Simulation summary

Zn₄SeS₃ (P4̄3m), P-on-Se substitution, an ordered alloy
functional: r²SCAN
remark: this charge state isn't settled
QTAIM charge of the P atom with the defect in the +1 charge state: -0.39 e